Calculated properties

According to GGA-PBEsol, interstitial F at the coincidence interface of Al-terminated θ-CuAl2(001) with Ti(0001) (one solute atom per 1.08 nm², matched at 3:15 surface cells, rotated by 15°, Ti strained by 0.1% and -3.6%) (remark: the same calculation in r2SCAN missed its lab check; an idealized interface, with no sites tried inside the Ti; the partner has distorted; may depend strongly on the coverage; the interface was relaxed in a higher electronic state; the conductor would break within itself first; the fracture surfaces are metastable) has a Rice-Wang change in work of separation per solute atom, solute on the Ti fracture surface (negative if embrittling) of -1.81 eV.
At the HSE level, interstitial O in amorphous In-Ga-Zn oxide (In:Ga:Zn = 2:1:3) (at a site where it rests at charge 0 as a peroxide ion, with O bonded to Zn at 2.01 Å, Ga at 2.13 Å, Zn at 2.39 Å, and O bonded to Zn at 1.98 Å, Zn at 2.09 Å, In at 2.50 Å, Fermi level at the conduction band minimum, against ½O2) (remark: a learned potential made the glass; not checked against measurements, and a related check on crystals missed; a single hole may be bound too weakly; one site in one model) shows a formation energy in charge state -1 of 0.52 eV.